DFT results

CrPd14Ag (P4/mmm), point defect In_{Pd} (site 1 of 5), 1 of 28 replaced | HSE (remark: doubtful) | total magnetic moment per cell 1.141 Bohr magnetons
montroydite (mercury oxide) (Pnma), point defect Mn_{Hg}, 1 of 16 replaced | rVV10 | energy of substitution -2.19 eV